First-principles data

Within r²SCAN, BeV2O6 in I4/mmm is found to have an E_f of -2.6 eV atom⁻¹. Within r²SCAN, Zr4BeP in No. 97 is found to have an E_f of -0.7 eV atom⁻¹. TlAg3Te2 in No. 6 was studied in PBE, where its E_f equals -0.1 eV atom⁻¹. Sn2PI in R-3m was studied in r²SCAN, where its E_f equals -0.1 eV atom⁻¹. Within PBE, LiCrTeS in No. 109 is found to have an E_f of -0.7 eV atom⁻¹. Within r²SCAN, Np2Pt3Si4 in P21/c is found to have an E_f of -0.8 eV atom⁻¹. Cu2WTe4 in I-42m was studied in PBE, where its E_f equals 0.0 eV atom⁻¹. CuMnO2F2 in Cmmm was studied in r²SCAN+rVV10, where its E_f equals -1.8 eV atom⁻¹. Within r²SCAN, InTaF6 in No. 148 is found to have an E_f of -3.1 eV atom⁻¹. SrRu2O6 in No. 31 was studied in r²SCAN, where its E_f equals -1.5 eV atom⁻¹. NaLa2FeO6 in No. 148 was studied in r²SCAN+U, where its E_f equals -2.6 eV atom⁻¹. ThMn2SnC in No. 63 was studied in r²SCAN, where its E_f equals -0.3 eV atom⁻¹.